DFT results

Formula & Case & Functional & Remark & pre-reactive complex energy relative to the separated reactants (free molecule and empty glass) [eV] \\
\hline
hydrogenated amorphous silicon-carbon alloy (a-SiC:H) with 42 at.% H (model composition Si40C44H60) & reaction Si-CH3 + H2O → Si-OH + CH4 of one molecule with one Si-CH3 bond, one representative site: d(Si–C) = 1.88 Å, attacked Si neighbors 4 C, leaving C neighbors 3 H + 1 Si, ∠Si–C–X = 106°, 108°, 120° from this bond & r²SCAN+rVV10 & not checked against measurements; the glass is a bond-switching model & -0.29 \\
TiO2 (amorphous) & reaction Ti-O + H2O → Ti-OH + H-O of one molecule with one Ti-O bond, attack on Ti bonded to 6 O, cleaving one typical 1.92 Å bond to O that links 3 Ti, at 97° and 155° to that bond & r²SCAN on r²SCAN+rVV10 geometries & not checked against measurements; a learned potential made the glass; other bonds change too; the search is unsure in glasses with a metal & 0.63 \\
organosilicate glass (SiCOH) with two methyl groups to three Si (modelled as Si27C18O45H54) & reaction Si-CH3 + HCl → Si-Cl + CH4 of one molecule with one Si-CH3 bond, at one 1.85 Å bond picked as typical, with the attacked Si bonded to 3 O and 1 C, and the leaving C to 3 H and 1 Si at angles of 108°, 112° and 113° to the bond & PBE0-D3(BJ) on r²SCAN+rVV10 geometries & not checked against measurements; the glass is a bond-switching model & -0.38 \\
non-crystalline SiBCN with 8 atom % H (represented by Si28B24N54C8H10) & reaction B-N + NH3 → B-NH2 + H-N of one molecule with one B-N bond, one bond picked for low ETS, r = 1.46 Å, attacked B coordination: 1 N + 2 C, leaving N coordination: 1 B + 2 Si at 98°/130° to the bond & PBE0-D3(BJ) on r²SCAN+rVV10 geometries & not checked against measurements; the glass is a bond-switching model; this glass's gap and easiest reactions may be those of defects & -1.49 \\